Simulation summary

Q: What does ωB97M-V/C-PCM//B3LYP-D4 give for the aqueous cleavage of the Si-O bond of Si(OH)2-O in the ring Si(OH)2O(Si(OH)2O)2 (a cluster model of strained SiO2) by water (associative reaction in pure water with 3 more waters included explicitly) (remark: this method missed its lab check)?
A: The Gibbs energy barrier at 25 °C (largest rise from the reactants or any minimum reached first) is 93.5 kJ/mol and the log10 of the Eyring rate per bond in s⁻¹ (25 °C, in pure water) is -3.6.

Task: estimate the TASK result for V_O near the nitrided SiO2/polar-face 4H-SiC interface (nitrided SiO2/4H-SiC(0001) interface 1 (Si face), 0.9 Å into the a-SiO2, site coordinated by 2 Si) (remark: one site in one model; the same calculation in HSE06 missed its lab check).
Answer: effective correlation energy U (charge +1) -0.35 eV

Task: estimate the r2SCAN+rVV10 result for the reaction HfCpCl3 → C5H4Cl3Hf* + H* (by C-H scission; HfCpCl3 = trichloro(cyclopentadienyl)hafnium) at a full inhibitor layer of bis(dimethylamino)dimethylsilane (bound by SiMe2(NMe2)2 → SiC6H17N2* + ½ H2; 1.9 per nm²) on Ru(0001) (clean surface) (in-plane cell area 1.57 nm²) (remark: not checked against measurements; the inhibitors move aside, over an unknown barrier).
Answer: transition-state energy (relative to the separated reactants) 0.50 eV, activation barrier (from the adsorbed state) 1.10 eV, shift of the transition-state energy by the inhibitor (inhibited less uninhibited surface, each at its best site) 3.02 eV and reaction energy (from the separated reactants to the adsorbed products) -0.84 eV

Task: estimate the HSE06 on r2SCAN+rVV10 geometries result for 3-layer MoSe2 with AbA BcB CbC stacking (site order: bottom to top, uppercase = anion) (remark: not checked against measurements).
Answer: mean electrostatic potential at layer 2's atoms minus layer 1's (from the bottom) -38.4 mV and mean electrostatic potential at layer 3's atoms minus layer 2's (from the bottom) -8.5 mV